Calculated properties

| Compound | Symmetry | Functional | Volume [Å³ per atom] |
|---|---|---|---|
| hexagonal CaPt₅ | P6/mmm | MACE-MPA-0 (machine-learned potential) | 19 |